Computed values

formula & system & functional & remark & result \\
\hline
Ta at the Σ13 (510)[001] symmetric tilt grain boundary in bcc Mo & substituting for Mo, 3.95 solute atoms per nm² & LAK + Landauer transport & the same calculation in r2SCAN missed its lab check on pure metals' clean boundaries; may not be converged & specific resistance added to the clean boundary's 0.037 fΩ m²; specific resistance 0.662 fΩ m²; mean electron reflection probability 44.2 %; Landauer conductance per area 0.6670 ×10¹⁵ S/m² \\
gaseous AsOCl3 & name: trichlorooxoarsenic & binary-encounter-Bethe (BEB) theory on Hartree-Fock orbitals with an ωB97M-V threshold & not checked against measurements & total electron-impact ionization cross section at 100 eV 12.4 Å²; total electron-impact ionization cross section at 200 eV 9.93 Å²; total electron-impact ionization cross section at 500 eV 5.83 Å²; total electron-impact ionization cross section at 1000 eV 3.53 Å² \\
Ge-Si oxidation reaction of GeHF2-SiH3 (a molecular model of SiGe) with aqueous peroxyacetic acid & stepwise oxidative pathway, 1 M etchant, 3 added explicit waters & ωB97M-V/SMD//B3LYP-D4 & this method missed its lab check; the change with temperature is unreliable; ωB97M-V's barriers for Ge and SiGe are far above those from measured etch rates & Gibbs energy barrier at 80 °C (largest rise from the reactants or any minimum reached first) 89.8 kJ/mol; log10 of the Eyring rate per bond in s⁻¹ (80 °C, 1 mol/L of etchant) -0.4 \\
interstitial H in amorphous In-Zn oxide (In:Zn = 5:1) & charge -1, with H bonded to In at 1.83 Å, In at 2.27 Å, In at 2.40 Å, and 2.70 Å from the nearest O & r2SCAN & a learned potential made the glass; this method's wavenumbers just missed their lab check & highest harmonic wavenumber of H 1420 cm-1; Bader charge of H -0.45 e \\
an isolated pair of neutral Si and Te atoms & lowest electronic state found & scalar-relativistic r2SCAN & - & highest occupied orbital energy (2 Å apart) -6.29 eV \\
Si replacing Al at the 180° (10-10) DW in wurtzite-phase AlN & IDB* zigzag wall, q = +1, 185 Å² of wall per defect, wall kept planar as it moves & LDA on r2SCAN+rVV10 geometries & not checked against measurements & barrier for the same area of wall without the defect 5.791 eV \\
rearranged form of fluorinated wurtzite ZnO(10-10), with F, after adsorbing 3.0 HF per nm² & reaction HF(g) → HF(surface, split or whole), 1.34 nm² cell & HSE06//r2SCAN+rVV10 & not checked against measurements; a rebuilt layer, which a real surface needn't reach & mean reaction energy (from zero up to this coverage) -0.97 eV; mean reaction energy (from 1.5 per nm² up to this coverage) -0.83 eV \\
methylated amorphous SiO2 with 2.8 Si-CH3/nm² and 1.4 OH/nm² (model of SiOCH) & reaction O-[C4H12NSi]* + MoCl5 → O-MoCl4* + [C4H12NSi]Cl at a full inhibitor layer of bis(dimethylamino)dimethylsilane (bound by SiMe2(NMe2)2 + H* → SiC4H12N* + C2H7N; 0.7 per nm²), simulation cell cross-section 1.45 nm² & rev-vdW-DF2//r2SCAN+rVV10 & not checked against measurements; one patch of a glass that a learned potential made; the slab may have a lower form & transition-state energy (relative to the separated reactants) 2.01 eV; reaction energy (from the separated reactants to the adsorbed products) -0.50 eV; reaction energy (from the separated reactants to the separated products) 0.08 eV \\
gas-phase reaction Zr(NMe2)3(NEt2) → Zr(NMe2)2(NEt2) + NMe2 & - & a collision-limit estimate on r2SCAN-D4//PBE0-D3(BJ) & not checked against measurements & log10 of an upper bound on the high-pressure rate constant in s⁻¹ (200 °C) -18.0; log10 of an upper bound on the high-pressure rate constant in s⁻¹ (300 °C) -11.4; log10 of an upper bound on the high-pressure rate constant in s⁻¹ (400 °C) -6.8 \\
Y:ZrO2 in the antipolar Pbca phase, 6.25 cation% Y, with compensating V_O on 1.56% of O sites & cell and ions relaxed to zero stress, single Zr30Y2O63 SQS cell & r2SCAN+rVV10 & - & volume per cation site 34.01 Å³ \\
amorphous 1:1:4 indium-gallium-zinc oxide & Ga atom (bonded to 4 O; 3.91 Å from the defect) at an O vacancy (charge +2; the missing O was bonded to 1 In, 1 Ga and 1 Zn; nearest metals Ga at 1.9 Å, In at 2.1 Å, Zn at 2.3 Å, Zn at 3.2 Å and Zn at 3.3 Å) & r2SCAN & not checked against measurements; a learned potential made the glass; includes a lasting rearrangement of the glass; without the cell's charged background, about 0.2 eV higher per unit of positive charge; with the core hole its sign may differ & initial-state Ga 1s binding-energy shift (relative to its element's mean in the defect-free film) 0.20 eV; initial-state Ga 1s binding-energy shift (relative to the same atom without the defect) 0.02 eV \\
β-N4Si3 & Ti-on-Si substitution, most stable geometry for each charge state & HSE06 & not checked against measurements & transition level above valence band (0/-1) 3.60 eV; pressure coefficient of the transition level's height above the valence band (0/-1) 17 meV/GPa; pressure coefficient of the transition level's depth below the conduction band (0/-1) -4 meV/GPa \\